compound  system  functional  remark  result
transition state of the gas-phase ligand exchange Ni(EtCp)2 + AlH3 → NiH(EtCp) + AlH2(EtCp)  triplet path, step 1 of 2  ωB97X-D3(BJ)  -  length of the Ni–C bond that is cleaved in the reaction 2.12 Å; Mayer bond order (MBO) of the Ni–C bond cleaved during the reaction 1.29; length of the Al–H bond that is cleaved in the reaction 1.60 Å; Mayer bond order (MBO) of the Al–H bond cleaved during the reaction 0.86; separation of the nickel and hydrogen atoms between which the reaction forms a bond 2.56 Å; MBO of the Ni–H bond that forms in the reaction 0.08
gaseous Ni(CO)2(N2)⁻  doublet, anion of: dicarbonyl(dinitrogen)nickel  ωB97X-D3(BJ)  -  Ni–C interatomic distance (central atom to ligand) 1.758 Å; Ni–N interatomic distance (central atom to ligand) 1.826 Å; angle C-Ni-C 122 degrees; carbon–nickel–nitrogen angle 119 degrees
transition state for gas-phase ligand exchange between Ni(CH2CHCH2)2 and Si2H6 to give NiH(CH2CHCH2) and CH2CHCH2SiH2SiH3  singlet path  ωB97X-D3(BJ)  -  breaking Ni–C bond length 2.08 Å; Mayer bond order of the scissile nickel–carbon bond 1.01; breaking Si–H bond length 2.13 Å; Mayer bond order of the scissile silicon–hydrogen bond 0.18; distance between the Ni and H atoms of the bond being made 1.47 Å; Mayer bond index for the forming Ni-H bond 0.66
reactant complex of the gas-phase ligand exchange Ni(CH2CHCH2)Cp + Al(CH3)2Cl → NiCpCl + Al(CH2CHCH2)(CH3)2  singlet  ωB97X-D3(BJ)  spin-contaminated  length of the Ni–C bond that is cleaved in the reaction 1.97 Å; Mayer bond order (MBO) of the Ni–C bond cleaved during the reaction 2.02; length of the Al–Cl bond that is cleaved in the reaction 2.15 Å; Mayer bond order (MBO) of the Al–Cl bond cleaved during the reaction 1.02; separation of the nickel and chlorine atoms between which the reaction forms a bond 3.62 Å; MBO of the Ni–Cl bond that forms in the reaction 0.02